When LaPtZn₂Al intermetallic [Imm2, #44] is calculated with r2SCAN, the nearest neighbours (Pt–Al) is 2.51 Å, the nearest neighbours (Zn–Zn) is 2.55 Å and the nearest neighbours (La–Zn) is 3.23 Å. We ran r2SCAN on SrZnOTe [P2₁2₁2₁, #19] and found that its nearest neighbours (Zn–O) is 1.95 Å, its nearest neighbours (Sr–O) is 2.42 Å and its nearest neighbours (Zn–Te) is 2.69 Å. We ran r2SCAN on InAlF4 [I4/mcm] and found that its nearest neighbours (Al–F) is 1.78 Å and its nearest neighbours (In–F) is 2.90 Å. When IrSbSe [Pca2₁, #29] is calculated with r2SCAN, the nearest neighbours (Ir–Se) is 2.55 Å and the nearest neighbours (Ir–Sb) is 2.60 Å.